{"formula": "bixbyite In2O3", "sg": "Ia-3", "case": "Mg on In's site next to Mg on In's site, charge -1, spin 1/2, on the In site with 6 O at a mean 2.18 Å and the In site with 6 O at a mean 2.19 Å, about C1 symmetry, nucleus: In with 5 O at 2.11 to 2.20 Å, 2.56 Å from the atom with the most spin", "xc": "PBEsol on HSE06 geometries", "remark": "this charge is never the stable one", "quadrupole coupling eQVzz/h of ¹¹⁵In [MHz]": 111, "net spin on the atom (in its Voronoi cell) [electrons]": 0.000}